Simulation summary

Within r²SCAN + SOC, electron transport in gamma0-Li₂MgSiO₄ is found to have a max. power factor/τ (T = 300 K) of 3.0 ×10¹⁰ W/(m K² s), a max. power factor/τ (T = 600 K) of 8.3 ×10¹⁰ W/(m K² s) and a max. power factor/τ (T = 900 K) of 15 ×10¹⁰ W/(m K² s).